Calculated properties

Calculations on Nb3Ag5 (Cmmm) with r²SCAN yield a calculated band gap of 0.0 eV. Calculations on Cs4CuGaTe4 (Pban) with HSE yield a calculated band gap of 2.2 eV. With HSE, we obtain for MnFeTe2 (Pmma) a calculated band gap of 1.0 eV. With HSE, we obtain for Hf3ReOs3Ir9 (Fm-3m) a calculated band gap of 0.0 eV.